{"formula": "HfZr5C4", "sg": "C2/m", "case": "compare: mixture", "xc": "PBEsol against the same mixture relaxed again", "ΔE vs. competing-phase mixture (PBEsol) [meV/atom]": 60}
{"formula": "Hf5 N6 Ta1", "sg": "C2/m", "case": "compare: mixture", "xc": "PBEsol against the same mixture relaxed again", "ΔE vs. competing-phase mixture (PBEsol) [meV/atom]": 58}
{"formula": "Hf3 Ir1", "sg": "I-42m", "case": "compare: mixture", "xc": "PBEsol against the same mixture relaxed again", "ΔE vs. competing-phase mixture (PBEsol) [meV/atom]": 2}
{"formula": "Y3HfIr4", "sg": "P4/mmm", "case": "compare: mixture", "xc": "PBEsol against the same mixture relaxed again", "ΔE vs. competing-phase mixture (PBEsol) [meV/atom]": 5}
{"formula": "Mg3BN3", "sg": "P63/mmc", "case": "compare: mixture", "xc": "PBEsol against the same mixture relaxed again", "ΔE vs. competing-phase mixture (PBEsol) [meV/atom]": 59}
{"formula": "C15 LaRu2", "sg": "Fd-3m", "case": "compare: mixture", "xc": "PBEsol against the same mixture relaxed again", "ΔE vs. competing-phase mixture (PBEsol) [meV/atom]": 14}
{"formula": "Ge3 Y4", "sg": "I-43d", "case": "compare: mixture", "xc": "PBEsol against the same mixture relaxed again", "ΔE vs. competing-phase mixture (PBEsol) [meV/atom]": -10}
{"formula": "LaSn2", "sg": "Cmmm", "case": "compare: mixture", "xc": "PBEsol against the same mixture relaxed again", "ΔE vs. competing-phase mixture (PBEsol) [meV/atom]": 15}
{"formula": "Hf3 Si1", "sg": "P42/n", "case": "compare: mixture", "xc": "PBEsol against the same mixture relaxed again", "ΔE vs. competing-phase mixture (PBEsol) [meV/atom]": 39}
{"formula": "Al3 Pa4", "sg": "P6/mmm", "case": "compare: mixture", "xc": "PBEsol against the same mixture relaxed again", "ΔE vs. competing-phase mixture (PBEsol) [meV/atom]": 51}
{"formula": "LiSr2Zn", "sg": "Amm2", "case": "compare: mixture", "xc": "PBEsol against the same mixture relaxed again", "ΔE vs. competing-phase mixture (PBEsol) [meV/atom]": 41}
{"formula": "Co1 Nb4 Si1", "sg": "P4/mcc", "case": "compare: mixture", "xc": "PBEsol against the same mixture relaxed again", "ΔE vs. competing-phase mixture (PBEsol) [meV/atom]": 28}
{"formula": "Sr16Ge7O28(CO4)", "sg": "P1", "case": "compare: mixture", "xc": "PBEsol against the same mixture relaxed again", "ΔE vs. competing-phase mixture (PBEsol) [meV/atom]": 19}
{"formula": "YCoAl2", "sg": "Cmcm", "case": "compare: mixture", "xc": "PBEsol against the same mixture relaxed again", "ΔE vs. competing-phase mixture (PBEsol) [meV/atom]": -16}
{"formula": "B6 Co20 Ti3", "sg": "Fm-3m", "case": "compare: mixture", "xc": "PBEsol against the same mixture relaxed again", "ΔE vs. competing-phase mixture (PBEsol) [meV/atom]": -41}
{"formula": "Ba3 Ga3 N5", "sg": "C2/c", "case": "compare: mixture", "xc": "PBEsol against the same mixture relaxed again", "ΔE vs. competing-phase mixture (PBEsol) [meV/atom]": 10}